Simulation summary

[WC] Ga2AlP3 (I-4m2), (001)-plane biaxial strain: +1.5%: energy difference ΔE with respect to the unstrained lattice = 3.734 meV/atom, half-trace of the in-plane stress tensor (compression negative) = 1.910 GPa
[PBEsol] CuAl2Se3Br (Cm): lowest zone-centre optic mode frequency (negative when imaginary) = 44.09 cm^-1
[BEEF-vdW] GaAl3Sb3As (Pmm2), (100)-plane biaxial strain: +1.5%: energy difference ΔE with respect to the unstrained lattice = 4.282 meV/atom, half-trace of the in-plane stress tensor (compression negative) = 1.581 GPa
[HSE06] HfZrSc2Ga4Sb4 (I4mm): calculated Eg = 0.00 eV
[OFR2] AgNi2In (P6_3/mmc), in the MgNi2In lattice (remark: doubtful: the average over energy may be far from the value at the Fermi level itself, and can even change the other way): density of states within about 0.2 eV of the Fermi energy = 0.645 states/eV per atom
[vdW-DF3-opt1] CaO2 (calcium dioxide) (Immm): average volume per atom = 12.5 A^3/atom
[r²SCAN+rVV10] Ga3AlN2P2 (R3m): enthalpy of formation = -0.41 eV per atom
[TM] Mg6SnS8 (Fm-3m): harmonic average of the effective mass of holes over crystal directions = 0.786 m₀
[HSE06] YCo3B2 (P6/mmm), on the lattice of ScCo3B2 (remark: doubtful): net spin moment = 0.17 μ_B/atom
[revM11] Cs4Na4PoTe3 (I4mm): calculated Eg = 6.19 eV
[r²SCAN+SOC] ScZrV2P2 (I4mm): average volume per atom = 15.3 A^3/atom
[PBEsol] ZrOsIrAl (F-43m): elastic constant C44 = 122.2 GPa, Voigt-Reuss-Hill Poisson ratio ν_VRH = 0.284, longitudinal sound speed in the polycrystalline material = 5.434 km/s, aggregate shear-wave velocity VS = 2.986 km/s, elastic Debye temperature θD = 398.0 K